Calculated properties

formula, symmetry, case, method, remark, result
IrSbTe(001) surface, P213, slab thickness = 6.4 Å, r2SCAN, -, surface energy 0.98 J m⁻²
HfZrTiS2Se4, P-1, -, BEEF-vdW, doubtful: it includes the strain energy of another functional's geometry, Hf2TiS2Se4–Zr2TiS2Se4 mixing energy (C2/m endmembers as reference) 0.103 meV per atom
Co2Pt2Ni5, C2/m, -, PET-OMat-S (machine-learned potential), without LO-TO splitting, highest Γ-point phonon frequency 248 cm-1
Pb3Hf2SnO9, P3m1, "N on the O site (NO) (site 2 of 3), 1 in every 18 substituted", HSE06, "doubtful: the run may have ended in a false, metastable or unconverged electronic or spin state", calculated width of the largest electronic gap close to EF 1.675 eV; calculated HOMO-LUMO energy gap ΔEHL 0.000 eV; largest atomic spin magnetic moment 0.594 Bohr magnetons
NaAsS2, C2/c, "(001) surface, 13.7 Å film", HSE06, -, surface energy 0.11 J m⁻²
Hf2CoNi6, -, "(001)-cut slab, ~12 Å thick, indexed on the ordered crystal's axes, outermost Ni replaced by Pt", PBEsol+DMFT, -, maximum long-time d-shell magnetic moment in the paramagnetic phase 0.541 Bohr magnetons; largest instantaneous d-shell moment m_inst 1.492 Bohr magnetons; mass enhancement factor 1.558
BaYAg2, P4/mmm, "(110) surface, 5.3 Å film", PBEsol, -, work function 2.67 eV
La6Al2O, Fm-3m, "neutral Al vacancy (VAl), relative to the pure elements, supercell of 36 atoms", r2SCAN+SOC, doubtful: it includes the strain energy of another functional's geometry, ΔEf 2.73 eV
Zr2S3Se, -, "Cl on the S site (ClS) (site 1 of 3) in a sheet, 1 in every 18 substituted", optPBE-vdW, -, calculated width of the largest electronic gap close to EF 1.022 eV; calculated HOMO-LUMO energy gap ΔEHL 0.000 eV
ZrOsAs, P-62m, -, GAM, -, DOS near EF (about ±0.2 eV) 0.613 states/eV per atom
InAlAsSb(110) surface, Pmn21, slab thickness = 15.0 Å, optB86b-vdW, -, ionisation energy 5.03 eV
Zr5Mo, P4/mmm, -, r2SCAN, -, V/N 21.8 Å³ per atom